Simulation summary

At the GGA-PBEsol level, the band of the bend of OH bonded to Si (the 3rd highest in wavenumber of 3 such; 2 modes per cell) at the reacting site after the step Hf-O-H* + ZrCl4 → Hf-O-ZrCl3* + HCl (earlier: HfCl4 binds at O-H and loses Cl as HCl, then H2O replaces the grafted group's Cl with OH, releasing HCl (three times)) on hydroxylated α-cristobalite SiO2(101) (single silanols, 4.9 OH/nm²) (1.6 nm² supercell) (remark: not checked against measurements; the product may have lower forms; less sure, as it couples to atoms that were held) shows an infrared intensity (per cell, field normal to the surface) of 67 km/mol.
At the rev-vdW-DF2 level, the band of the O-H stretch of hydrogen-bonded OH bonded to two Hf (one mode per cell) at the reacting site before the step O-H* + O-HfCl3* → (O)2HfCl2* + HCl (earlier: HfCl4 binds at O-H and loses Cl as HCl) on hydroxylated monoclinic HfO2(-111), with 2.3 terminal OH and 2.3 bridging OH per nm² (1.3 nm² cell) (remark: not checked against measurements) shows an infrared intensity (per cell, field normal to the surface) of 26 km/mol.
According to r2SCAN+rVV10, the band of the less bonded N-H stretch of hydrogen-bonded NH2 bonded to Al (one mode per cell) at the reacting site after the step N-H* + SiMe3(NMe2) → N-SiMe3* + HNMe2 on AlN(10-10) fully covered with Al–NH2 and N–H groups (one adsorbate per top-layer Al or N) (0.9 nm² supercell) (remark: not checked against measurements; the product may have lower forms) has an infrared intensity (per cell, field normal to the surface) of 6.4 km/mol.
At the r2SCAN+rVV10 level, the band of the scissor of PH2 bonded to Si (one mode per cell) at the reacting site after the step PH3(g) → PH2* + H* (at the two atoms of one dimer (bare Si and bare C)) on bare silicon (001) surface with a 2×1 reconstruction (2.4 nm² supercell) (remark: not checked against measurements; this method's intensities are noisy on Si and Ge, and weak ones by twofold or more; the product may have lower forms) shows an infrared intensity (per cell, field normal to the surface) of 1.8 km/mol.
At the GGA-PBEsol level, the band of the bend of OH bonded to Ge (the higher in wavenumber of 2 such; one mode per cell) at the reacting site after the step O-H* + HfCl4 → O-HfCl3* + HCl on 2×1-reconstructed (100) face of germanium with each row consisting of identically oriented OH–Ge–Ge–H dimers (1.3 nm² supercell) (remark: not checked against measurements; the product may have lower forms; rough, from few k-points) shows an infrared intensity (per cell, summed over both in-plane directions) of 310 km/mol.
According to rev-vdW-DF2, the band of the antisymmetric N-H stretch of weakly hydrogen-bonded NH2 bonded to Hf and Si (one mode per cell) at the reacting site before the step N-HfCl3* + NH3 → N-HfCl2(NH2)* + HCl (earlier: HfCl4 binds at N-H and loses Cl as HCl) on β-phase Si3N4 (0001) surface with areal densities of 6.0 NH2/nm² and 6.0 NH/nm² (1.5 nm² supercell) (remark: not checked against measurements) has an infrared intensity (per cell, field normal to the surface) of 11 km/mol.
At the r2SCAN+rVV10 level, the band of the umbrella of SiH3 bonded to Si (one mode per cell) at the reacting site after the step SiH4(g) → SiH3* + H* (at the two atoms of one dimer (bare Si and bare Si)) on clean Si0.25Ge0.75(001)-2×1 (2.5 nm² cell) (remark: not checked against measurements; this method's intensities are noisy on Si and Ge, and weak ones by twofold or more; the product may have lower forms) shows an infrared intensity (per cell, field normal to the surface) of 120 km/mol.
At the rev-vdW-DF2 level, the band of the antisymmetric deformation of CH3 bonded to Si (6 modes per cell) at the reacting site after the step O-H* + SiMe3(NMe2) → O-SiMe3* + HNMe2 on hydroxylated α-Al2O3(0001) surface with 15.3 bridging OH groups per nm² (1.4 nm² supercell) (remark: not checked against measurements; the product may have lower forms) shows an infrared intensity (per cell, field normal to the surface) of 6.0 km/mol.